DFT results

Calculations on 2H-WS2 (P63/mmc) with Br on 1.56% of the S sites (5.7×10²⁰ cm⁻³) (bulk layered crystal, periodic array of neutral dopants, at the undoped r2SCAN+rVV10 lattice, no spin-orbit coupling) with r²SCAN on r²SCAN+rVV10 geometries (remark: not checked against measurements) yield a share of the conduction band edge on Br of 2.9 % and a spin splitting of the conduction band edge (minority minus majority) of 0.011 eV.